First-principles data

With DFT-r2SCAN, we obtain for MnRh2Se4 [Fd-3m, no. 227] (at 300 K) a cubic anharmonic force as a percentage of the harmonic force at classical thermal displacements of 16, a 4ph percentage of the scattering rate of heat-carrying modes of 4 and a Wigner coherence term as a percentage of total κL of 2. Calculations on RhPSe [P213, no. 198] (at 300 K) with DFT-r2SCAN yield a cubic anharmonic force as a percentage of the harmonic force at classical thermal displacements of 10, a 4ph percentage of the scattering rate of heat-carrying modes of 2 and a Wigner coherence term as a percentage of total κL of 0.00.